First-principles data

F-decorated V_N near the interface between SiO2 and GaN(1-100), within GaN, 0.5 Å from interface no. 1
functional: DFT (r2SCAN)
remark: one site in one model; the defect moves or rebonds away from this site; includes a wider rearrangement of the stack; not checked against measurements
fluorine binding energy relative to the interstitial 5.2 Å inside GaN, with the Fermi level at the valence band maximum of GaN (positive if bound): 3.49 eV